formula  symmetry  case  method  remark  result
SrMgAl4  P6/mmm, #191  (10-10) slab, 8.0 Å film  GGA-PBEsol  -  calculated band gap 0.00 eV
SiS  -  neutral Si vacancy in a sheet, 48-atom cell, Si-rich  SOGGA  doubtful: it includes the strain energy of another functional's geometry  formation energy 1.32 eV
InAl5P2Bi3As  P1, #1  -  GGA-PBEsol  -  volume per atom 26.9 Å^3/atom
CaSc2Cu9  C2/m  neutral Cu-on-Sc antisite, 36-atom cell  r²SCAN  -  average outward displacement of the defect's nearest neighbors -0.044 Å; largest displacement magnitude among host-lattice atoms 0.189 Å